DFT results

Lu2Hf2O7 (lutetium hafnate) in Fd-3m, temperature: 300
functional: Boltzmann equation in PET-MAD, on a structure that the potential relaxed and DFT didn't
average phonon broadening relative to mode frequency at 300 K from the BTE with a machine-learning force field: 18.65 %

In3CrO6 in R-3, temperature: 300
functional: Boltzmann equation in PET-OMat, on a structure that the potential relaxed and DFT didn't
average phonon broadening relative to mode frequency at 300 K from the BTE with a machine-learning force field: 1.60 %
wave-like tunneling fraction of κ_L at 300 K from the Boltzmann transport equation with a machine learning potential: 3.68 %
fractional four-phonon scattering rate Γ_4/Γ_tot of heat-carrying phonons at 300 K from the Boltzmann transport equation (BTE) using an ML interatomic potential: 4.0 %
phonon MFP at 50% of cumulative κ_L at 300 K from the Boltzmann transport equation with an MLIP: 99.1 nm

Co2FeO4 (iron cobaltite) in Imma, temperature: 300, grain: 50
functional: Boltzmann equation in PET-OMat, on a structure that the potential relaxed and DFT didn't
average phonon broadening relative to mode frequency at 300 K from the BTE with a machine-learning force field: 0.82 %
wave-like tunneling fraction of κ_L at 300 K from the Boltzmann transport equation with a machine learning potential: 1.05 %
fractional four-phonon scattering rate Γ_4/Γ_tot of heat-carrying phonons at 300 K from the Boltzmann transport equation (BTE) using an ML interatomic potential: 2.9 %
phonon MFP at 50% of cumulative κ_L at 300 K from the Boltzmann transport equation with an MLIP: 111.0 nm

BaNi2F6 in P-31m, temperature: 300, grain: 50
functional: Boltzmann equation in PET-OMat, on a structure that the potential relaxed and DFT didn't
average phonon broadening relative to mode frequency at 300 K from the BTE with a machine-learning force field: 3.39 %
wave-like tunneling fraction of κ_L at 300 K from the Boltzmann transport equation with a machine learning potential: 9.90 %
fractional four-phonon scattering rate Γ_4/Γ_tot of heat-carrying phonons at 300 K from the Boltzmann transport equation (BTE) using an ML interatomic potential: 11.4 %
phonon MFP at 50% of cumulative κ_L at 300 K from the Boltzmann transport equation with an MLIP: 14.8 nm

alpha-manganese molybdate, temperature: 300
functional: Boltzmann equation in PET-OMat, on a structure that the potential relaxed and DFT didn't
average phonon broadening relative to mode frequency at 300 K from the BTE with a machine-learning force field: 7.61 %
wave-like tunneling fraction of κ_L at 300 K from the Boltzmann transport equation with a machine learning potential: 34.47 %
fractional four-phonon scattering rate Γ_4/Γ_tot of heat-carrying phonons at 300 K from the Boltzmann transport equation (BTE) using an ML interatomic potential: 23.4 %
phonon MFP at 50% of cumulative κ_L at 300 K from the Boltzmann transport equation with an MLIP: 12.5 nm

LiMgMoO4Cl in P21/m, temperature: 300
functional: Boltzmann equation in PET-MAD, on a structure that the potential relaxed and DFT didn't
average phonon broadening relative to mode frequency at 300 K from the BTE with a machine-learning force field: 10.80 %

Gd3InO6 in R-3, temperature: 300
functional: Boltzmann equation in PET-OMat, on a structure that the potential relaxed and DFT didn't
average phonon broadening relative to mode frequency at 300 K from the BTE with a machine-learning force field: 2.15 %
wave-like tunneling fraction of κ_L at 300 K from the Boltzmann transport equation with a machine learning potential: 6.23 %
fractional four-phonon scattering rate Γ_4/Γ_tot of heat-carrying phonons at 300 K from the Boltzmann transport equation (BTE) using an ML interatomic potential: 3.3 %
phonon MFP at 50% of cumulative κ_L at 300 K from the Boltzmann transport equation with an MLIP: 81.8 nm

MgNi4O8 in R-3m, temperature: 300
functional: Boltzmann equation in PET-OMat, on a structure that the potential relaxed and DFT didn't
average phonon broadening relative to mode frequency at 300 K from the BTE with a machine-learning force field: 0.82 %
wave-like tunneling fraction of κ_L at 300 K from the Boltzmann transport equation with a machine learning potential: 2.03 %
fractional four-phonon scattering rate Γ_4/Γ_tot of heat-carrying phonons at 300 K from the Boltzmann transport equation (BTE) using an ML interatomic potential: 2.3 %
phonon MFP at 50% of cumulative κ_L at 300 K from the Boltzmann transport equation with an MLIP: 43.1 nm

CuNiV4O12 in C2, temperature: 300
functional: Boltzmann equation in PET-OMat, on a structure that the potential relaxed and DFT didn't
average phonon broadening relative to mode frequency at 300 K from the BTE with a machine-learning force field: 4.75 %
wave-like tunneling fraction of κ_L at 300 K from the Boltzmann transport equation with a machine learning potential: 24.03 %
fractional four-phonon scattering rate Γ_4/Γ_tot of heat-carrying phonons at 300 K from the Boltzmann transport equation (BTE) using an ML interatomic potential: 16.2 %
phonon MFP at 50% of cumulative κ_L at 300 K from the Boltzmann transport equation with an MLIP: 11.2 nm

NaCu3F7 in C2/c, temperature: 300
functional: Boltzmann equation in PET-OMat, on a structure that the potential relaxed and DFT didn't
average phonon broadening relative to mode frequency at 300 K from the BTE with a machine-learning force field: 9.40 %

Sc3AsTe3 in P21/m, temperature: 300
functional: Boltzmann equation in PET-MAD, on a structure that the potential relaxed and DFT didn't
average phonon broadening relative to mode frequency at 300 K from the BTE with a machine-learning force field: 1.24 %
wave-like tunneling fraction of κ_L at 300 K from the Boltzmann transport equation with a machine learning potential: 3.34 %
fractional four-phonon scattering rate Γ_4/Γ_tot of heat-carrying phonons at 300 K from the Boltzmann transport equation (BTE) using an ML interatomic potential: 4.9 %
phonon MFP at 50% of cumulative κ_L at 300 K from the Boltzmann transport equation with an MLIP: 38.9 nm

Y3MoO6 in R-3, temperature: 300
functional: Boltzmann equation in PET-OMat, on a structure that the potential relaxed and DFT didn't
average phonon broadening relative to mode frequency at 300 K from the BTE with a machine-learning force field: 1.30 %
wave-like tunneling fraction of κ_L at 300 K from the Boltzmann transport equation with a machine learning potential: 4.00 %
fractional four-phonon scattering rate Γ_4/Γ_tot of heat-carrying phonons at 300 K from the Boltzmann transport equation (BTE) using an ML interatomic potential: 3.0 %
phonon MFP at 50% of cumulative κ_L at 300 K from the Boltzmann transport equation with an MLIP: 89.6 nm

CuMn2(PO4)2 in P-1, temperature: 300
functional: Boltzmann equation in PET-OMat, on a structure that the potential relaxed and DFT didn't
average phonon broadening relative to mode frequency at 300 K from the BTE with a machine-learning force field: 2.04 %
wave-like tunneling fraction of κ_L at 300 K from the Boltzmann transport equation with a machine learning potential: 4.17 %
fractional four-phonon scattering rate Γ_4/Γ_tot of heat-carrying phonons at 300 K from the Boltzmann transport equation (BTE) using an ML interatomic potential: 7.4 %
phonon MFP at 50% of cumulative κ_L at 300 K from the Boltzmann transport equation with an MLIP: 31.9 nm

MgPdTe in F-43m, temperature: 300
functional: Boltzmann equation in PET-OMat, on a structure that the potential relaxed and DFT didn't
average phonon broadening relative to mode frequency at 300 K from the BTE with a machine-learning force field: 3.10 %
wave-like tunneling fraction of κ_L at 300 K from the Boltzmann transport equation with a machine learning potential: 3.48 %
fractional four-phonon scattering rate Γ_4/Γ_tot of heat-carrying phonons at 300 K from the Boltzmann transport equation (BTE) using an ML interatomic potential: 20.2 %
phonon MFP at 50% of cumulative κ_L at 300 K from the Boltzmann transport equation with an MLIP: 18.1 nm

AgCdInPo3 in Cm, temperature: 300
functional: Boltzmann equation in PET-MAD, on a structure that the potential relaxed and DFT didn't
average phonon broadening relative to mode frequency at 300 K from the BTE with a machine-learning force field: 2.90 %
wave-like tunneling fraction of κ_L at 300 K from the Boltzmann transport equation with a machine learning potential: 2.00 %
fractional four-phonon scattering rate Γ_4/Γ_tot of heat-carrying phonons at 300 K from the Boltzmann transport equation (BTE) using an ML interatomic potential: 31.0 %
phonon MFP at 50% of cumulative κ_L at 300 K from the Boltzmann transport equation with an MLIP: 61.1 nm

KAsO3 in P212121, temperature: 300
functional: Boltzmann equation in PET-MAD, on a structure that the potential relaxed and DFT didn't
average phonon broadening relative to mode frequency at 300 K from the BTE with a machine-learning force field: 35.36 %